Relaxed structures from a DFT study of the aqueous equilibrium [Ca(C2H4NO2)(H2O)5]⁺ + H2O ⇌ [Ca(C2H4NO2)(OH)(H2O)5] + H⁺; ligand, in any protonation state: glycinate

They can include metastable forms and fragments. Learned potentials proposed many of the starting structures.

A dissolved species (2 C, 1 Ca, 15 H, 1 N and 8 O atoms, singlet), relaxed in B3LYP-D4 in a continuum of water:
27
pbc="F F F"
Ca 0.56 -0.544 0.873
N -1.931 2.011 -1.223
C -1.492 1.115 -2.295
C -1.166 -0.295 -1.804
O -1.342 -0.566 -0.58
O -0.7 -1.111 -2.645
H -2.867 1.75 -0.904
H -0.94 1.883 0.17
H -2.223 1.021 -3.118
H -0.568 1.518 -2.741
O 2.58 -1.161 1.789
O -0.385 1.682 0.996
O 1.04 0.098 3.374
O 1.833 0.684 -0.815
O 0.897 -2.378 -0.762
O -0.839 -2.048 2.127
H -2.009 2.964 -1.583
H 2.909 -2.048 1.982
H 0.105 2.491 1.202
H 1.826 -0.41 2.973
H 1.364 0.992 3.553
H 1.383 1.35 -1.358
H 2.401 0.199 -1.434
H 1.783 -2.586 -1.092
H 0.37 -2.106 -1.554
H -1.642 -2.465 1.779
H -0.946 -2.038 3.09

A dissolved species (2 C, 1 Ca, 13 H, 1 N and 7 O atoms, singlet), relaxed in B3LYP-D4 in a continuum of water:
24
pbc="F F F"
Ca 0.461 0.331 -0.064
N -1.931 -0.496 -0.09
C -2.101 -1.565 0.901
C -1.165 -1.411 2.108
O -0.145 -0.663 1.967
O -1.44 -2.056 3.145
H -2.498 0.314 0.172
H -2.289 -0.802 -0.996
H -3.136 -1.662 1.268
H -1.836 -2.527 0.432
O 1.019 -1.834 -1.172
O -0.333 1.26 -2.144
O -0.113 2.335 1.128
O 2.689 -0.481 0.232
O 2.398 1.836 -0.803
H 0.099 1.969 -2.644
H 2.668 1.881 -1.732
H -0.364 2.354 2.064
H 3.117 -0.731 1.061
H 1.226 -1.9 -2.116
H 0.201 3.229 0.924
H -1.23 1.194 -2.505
H 2.826 1.004 -0.426
H 1.875 -1.58 -0.709

A dissolved species (2 C, 1 Ca, 11 H, 1 N and 6 O atoms, singlet), relaxed in B3LYP-D4 in a continuum of water:
21
pbc="F F F"
Ca 0.397 0.227 0.51
N -0.506 -0.934 -1.531
C -1.614 -0.145 -2.086
C -2.378 0.655 -1.02
O -1.79 0.867 0.092
O -3.514 1.084 -1.318
H -0.856 -1.836 -1.198
H 0.167 -1.154 -2.267
H -1.201 0.601 -2.785
H -2.337 -0.75 -2.656
O 2.695 -0.719 0.271
O -0.083 -1.716 1.834
O 0.584 1.408 2.589
O 1.872 1.604 -0.498
H 0.566 -2.295 2.262
H 3.333 -0.729 1
H 0.804 2.35 2.661
H 1.967 2.024 -1.363
H 2.737 0.202 -0.131
H 0.094 1.196 3.399
H -0.937 -1.94 2.235

A dissolved species (2 C, 1 Ca, 13 H, 1 N and 7 O atoms, singlet), relaxed in B3LYP-D4 in a continuum of water:
24
pbc="F F F"
Ca 0.803 -0.585 1.142
N -1.681 1.928 -0.847
C -1.359 0.975 -1.913
C -1.062 -0.43 -1.39
O -1.202 -0.652 -0.15
O -0.658 -1.291 -2.217
H -2.598 1.715 -0.449
H -0.605 1.845 0.477
H -2.153 0.885 -2.676
H -0.456 1.32 -2.44
O 2.526 -0.786 2.434
O 0.008 1.677 1.273
O 1.965 0.446 -0.751
O 1.029 -2.522 -0.341
O -0.678 -1.493 2.79
H -1.755 2.868 -1.241
H 3.238 -0.896 3.074
H 0.582 2.453 1.342
H 1.576 1.248 -1.132
H 2.202 -0.102 -1.516
H 1.878 -2.817 -0.703
H 0.468 -2.292 -1.121
H -0.449 -1.802 3.68
H -1.621 -1.689 2.677

A dissolved species with 12 outer waters (2 C, 1 Ca, 39 H, 1 N and 20 O atoms, singlet), relaxed in B3LYP-D4 in a continuum of water:
63
pbc="F F F"
Ca 0.318 -0.419 0.372
N -1.458 2.032 -3.401
C -2.067 0.706 -3.52
C -1.637 -0.234 -2.397
O -0.957 0.249 -1.452
O -1.998 -1.443 -2.475
H -1.787 2.486 -2.545
H -1.291 2.164 0.602
H -3.173 0.731 -3.514
H -1.769 0.249 -4.476
O 2.364 -1.611 0.76
O -0.549 1.812 1.154
O 1.329 -0.298 2.706
O 1.937 1.115 -0.652
O -0.097 -2.512 -0.887
O -1.7 -1.106 1.535
H -1.758 2.62 -4.18
H 2.352 -2.577 0.785
H 0.183 2.465 1.059
H 1.983 -0.85 2.182
H 1.759 0.531 3.004
H 1.672 1.416 -1.558
H 2.794 0.64 -0.776
H 0.608 -2.704 -1.558
H -0.887 -2.258 -1.437
H -2.059 -2.031 1.513
H -1.608 -0.892 2.497
O -0.443 -4.787 0.537
H 0.26 -4.81 1.204
H -0.266 -3.968 0.002
O -2.72 -3.627 1.49
H -2.942 -3.924 2.386
H -1.924 -4.156 1.228
O 3.999 -0.652 -0.921
H 4.865 -0.487 -0.522
H 3.408 -1.121 -0.205
O -0.818 2.236 3.831
H -0.855 2.133 2.845
H -1.373 3.002 4.043
O 1.942 2.267 3.618
H 0.995 2.372 3.874
H 2.462 2.507 4.4
O 1.796 3.298 1.016
H 2.013 2.996 1.924
H 2.034 2.547 0.425
O 2.835 -0.579 -3.444
H 3.343 -0.537 -2.603
H 2.225 0.191 -3.411
O 1.223 1.737 -3.213
H 0.216 1.881 -3.308
H 1.642 2.504 -3.63
O 1.709 -2.993 -2.855
H 2.468 -3.528 -2.577
H 2.096 -2.115 -3.111
O -1.015 -0.54 4.139
H -1.134 0.431 4.212
H -0.105 -0.608 3.769
O -2.692 2.645 -0.355
H -3.183 1.807 -0.155
H -3.202 3.346 0.078
O -3.784 0.225 0.278
H -3.054 -0.231 0.765
H -4.523 0.256 0.903

A dissolved species with 12 outer waters (2 C, 1 Ca, 37 H, 1 N and 19 O atoms, singlet), relaxed in B3LYP-D4 in a continuum of water:
60
pbc="F F F"
Ca 0.37 -0.085 -0.386
N -1.708 -1.514 -0.724
C -1.874 -2.434 0.406
C -1.339 -1.853 1.714
O -0.624 -0.807 1.635
O -1.599 -2.454 2.785
H -2.506 -0.874 -0.754
H -1.729 -2.039 -1.599
H -2.92 -2.747 0.569
H -1.295 -3.351 0.215
O 1.34 -1.682 -1.957
O -0.403 1.199 -2.331
O -0.233 2.03 0.669
O 2.382 -0.39 0.748
O 2.541 1.463 -1.041
H -0.14 2.134 -2.215
H 3.038 1.117 -1.817
H 0.048 2.036 1.611
H 2.457 -0.378 1.716
H 1.39 -1.275 -2.851
H 0.143 2.814 0.217
H -1.383 1.2 -2.507
H 2.728 0.855 -0.263
H 2.27 -1.88 -1.669
O 2.296 -0.368 3.813
H 1.66 -1.061 4.123
H 3.024 -0.383 4.451
O 1.167 -0.062 -4.184
H 0.52 0.467 -3.654
H 0.75 -0.243 -5.038
O -3.053 1.072 -2.778
H -3.445 1.898 -3.098
H -3.502 0.886 -1.913
O -4.123 0.439 -0.352
H -3.747 1.079 0.312
H -5.085 0.524 -0.283
O -2.55 1.733 4.028
H -2.647 2.539 4.557
H -1.577 1.599 3.937
O -2.949 2.213 1.291
H -2.9 2.044 2.26
H -2.01 2.189 0.999
O -0.133 -4.01 -2.279
H 0.416 -3.198 -2.173
H 0.331 -4.534 -2.948
O 3.691 -2.074 -0.685
H 4.45 -1.605 -1.062
H 3.257 -1.412 -0.031
O 0.877 3.541 -1.345
H 1.255 4.402 -1.576
H 1.635 2.909 -1.257
O 3.73 0.522 -3.371
H 4.136 1.232 -3.891
H 2.866 0.344 -3.809
O 0.392 -2.186 4.63
H -0.362 -2.231 3.984
H -0.004 -1.864 5.454
O 0.035 1.198 3.278
H -0.248 0.384 2.785
H 0.898 0.93 3.656

A dissolved species with 12 outer waters (2 C, 1 Ca, 41 H, 1 N and 21 O atoms, singlet), relaxed in B3LYP-D4 in a continuum of water:
66
pbc="F F F"
Ca -0.324 -0.803 -0.323
N -2.64 1.896 -2.239
C -2.791 0.977 -3.37
C -2.296 -0.427 -3.035
O -2.282 -0.781 -1.819
O -1.916 -1.166 -3.984
H -3.271 1.635 -1.479
H -1.051 1.683 -1.697
H -3.839 0.873 -3.713
H -2.211 1.354 -4.224
O 1.724 -1.869 0.161
O -0.129 1.363 -1.409
O 0.824 0.56 1.489
O 3.403 -0.178 -1.201
O 0.378 -1.835 -2.514
O -1.334 -2.772 0.548
H -2.9 2.842 -2.523
H 2.003 -2.587 -0.425
H 0.274 2.09 -0.889
H 1.71 0.226 1.745
H 0.922 1.512 1.301
H 3.496 0.667 -0.71
H 2.79 -0.746 -0.659
H 0.961 -1.156 -2.916
H -0.405 -1.842 -3.106
H -2.279 -2.945 0.773
H -0.769 -3.233 1.21
O -2.088 0.243 1.172
H -1.88 0.004 2.097
H -1.997 1.228 1.153
O -4.037 -3.106 0.931
H -4.335 -3.115 1.853
H -4.275 -2.204 0.593
O -0.674 -0.155 3.64
H -0.091 0.229 2.937
H -0.815 0.56 4.28
O 3.672 2.287 0.131
H 3.983 2.007 1.035
H 4.366 2.863 -0.225
O -1.733 2.954 1.097
H -1.877 3.372 1.96
H -0.776 3.045 0.933
O 1.761 0.543 -3.261
H 1.061 0.954 -2.702
H 2.451 0.286 -2.595
O 1.141 3.168 0.326
H 2.104 2.938 0.229
H 1.105 4.135 0.378
O -4.39 -0.569 -0.058
H -3.822 -0.666 -0.855
H -3.731 -0.188 0.568
O 1.261 -2.01 4.249
H 1.384 -2.208 5.189
H 0.525 -1.353 4.196
O 3.024 -1.024 2.255
H 2.615 -1.444 1.43
H 2.524 -1.389 3.015
O 4.385 1.299 2.529
H 3.984 1.775 3.272
H 3.889 0.442 2.472
O 0.798 -3.651 2.016
H 1.197 -3.012 1.362
H 0.918 -3.203 2.879
O 0.154 -0.058 -5.555
H -0.625 -0.428 -5.086
H 0.796 0.113 -4.838
